* unsupported 6-cation-layer (111) slab cleaved from ferroelectric o-ZrO2 (Pca21), polar axis c, with 1 × (OH⁻ added on the positive face and H⁺ added on the negative face), doped with 2 N for O and 1 O vacancy per 46 Å² cell, dopants in the outermost cation layer at the polarization's positive face: one-shot HSE06 on r2SCAN+rVV10 orbitals and geometries (remark: not checked against measurements; includes a lasting rearrangement of the host) ΔE_sol (reactant NH3, product H2O) 1.855 eV per N
* free-standing (-111) slab of monoclinic (P21/c) Hf0.5Zr0.5O2 with 6 cation layers, Hf and Zr in alternate planes, bare, doped with 1 N for O and 1 F for O per 44 Å² cell, dopants in the second cation layer: r2SCAN on r2SCAN+rVV10 geometries (remark: not checked against measurements) ΔE_sol for host + HF + NH3 → N-doped host + H2O 1.540 eV per N, E_vac offset change vs. undoped film (dopant-side face − far face) 0.09 eV
* free-standing wurtzite (P6_3mc) ZnO(0001) slab with 7 cation layers, 2×2 cell, with 2 × (OH⁻ added on the positive face and H⁺ added on the negative face), doped with 2 N for O and 1 O vacancy per 36 Å² cell, dopants in the middle layers: LDA on r2SCAN+rVV10 geometries (remark: not checked against measurements; unsure, as the film's gap is nearly or fully closed in r2SCAN+rVV10) ΔE_sol (reactant NH3, product H2O) 2.965 eV per N
* free-standing rutile (P42/mnm) GeO2(110) slab with 6 cation layers, (2×1) supercell, clean surfaces, 2 N_O + 1 V_O per 36 Å², dopants in the outermost cation layer: one-shot HSE06 on r2SCAN+rVV10 orbitals and geometries (remark: not checked against measurements) ΔE_sol (reactant NH3, product H2O) 1.451 eV per N